Crystal & Space group & Method & Atomic volume [A^3/atom] \\
\hline
Rb3CaMn2F9 & P-3m1 & r2SCAN+U & 16.0 \\
intermetallic TiTa$_{2}$Ru & I4/mmm & r²SCAN & 16.4 \\
H2 Li2 Mn1 O10 P2 V1 & P$\bar{1}$ & r2SCAN+U & 9.7 \\
intermetallic Ca$_{2}$Ag$_{3}$Zn$_{4}$Al & P$\bar{4}$m2 & r²SCAN & 19.9 \\
RaTi(AsO4)2 & C2/m & r²SCAN & 15.3 \\
Cr2 Fe1 N1 O10 & C2/m & r2SCAN+U+rVV10 & 12.4 \\
As4 Bi6 Na1 O20 & P$\bar{1}$ & r²SCAN & 14.3 \\
Ti6NbMn2 & C2/m & r²SCAN & 15.5 \\